DFT results

r²SCAN ΔSCF on r²SCAN+rVV10 geometries predicts that a Ge atom (in GeH3; bonded to 3 H, and to O of the surface) of reacted GeH4 (split into GeH3 (on O) and H (on Zn)) on clean wz-ZnO(10-10) surface (θ = 0.75 nm⁻²) (remark: not checked against measurements; a 3p hole stands in for the 3d one; other products may be lower) has an E_B(Ge 3d5/2) − E_B(Ge 3d5/2 of Ge bonded to 4 H in gas-phase GeH4) of -0.34 eV, an initial-state contribution to the Ge 3d5/2 core-level shift relative to Ge bonded to 4 H in gas-phase GeH4 of 1.42 eV and a core-hole screening part of the Ge 3d5/2 CLS relative to Ge coordinated to 4 H in an isolated GeH4 molecule of -1.76 eV.
HSE06 ΔSCF on r²SCAN+rVV10 geometries gives a Ge atom (in Cl3Ge; bonded to 3 Cl, and to O of the surface) of reacted GeCl4 (split into Cl3Ge (on Hf and O) and Cl (on Hf)) on bare monoclinic HfO2(-111) (coverage 0.76 per nm²) (remark: not checked against measurements; a 3p hole stands in for the 3d one; other products may be lower; less sure, as electrons probably drifted into a level that the hole pulls down) an E_B(Ge 3d5/2) − E_B(Ge 3d5/2 of Ge bonded to 4 Cl in gas-phase GeCl4) of -1.09 eV.
PBEsol ΔSCF on r²SCAN+rVV10 geometries predicts that a Ge atom (in C6H18Cl2GeSbSi2; bonded to 2 Cl and Sb, and to O of the surface) of the adsorbed product of the step O-GeCl3* + Sb(SiMe3)3 → O-GeCl2(Sb(SiMe3)2)* + SiMe3Cl (earlier: GeCl4 binds at O-H and loses Cl as HCl) on silanol-terminated SiO2 (α-cristobalite, (101) face) with 4.9 single ≡Si–OH sites per nm² (θ = 0.61 nm⁻²) (remark: not checked against measurements; a 3p hole stands in for the 3d one; the product may have lower forms; less sure, as electrons probably drifted into a level that the hole pulls down) has an E_B(Ge 3d5/2) − E_B(Ge 3d5/2 of Ge bonded to 4 Cl in gas-phase GeCl4) of -1.96 eV.